Simulation summary

trigonal In2GaTeSe2 (#156), +1.6% strain applied along the [11-20] axis by r2SCAN+D3(BJ) → lowest optical phonon at the zone centre (negative if imaginary) 13.20 cm⁻¹
tetragonal Sc6Co3IrSn2 (#107) by SevenNet-0 (machine-learned potential) → shear modulus (Hill average) 31.69 GPa, Young's modulus (Hill average) 86.44 GPa, highest zone-centre vibration of the computed cell 237.0 cm⁻¹, energy of mixing from Sc3Ir2Sn and Sc3Co2Sn in the P4/mmm structure -4.382 meV/atom, Poisson's ratio (Hill average) 0.364, longitudinal speed of sound in a polycrystal 4.720 km/s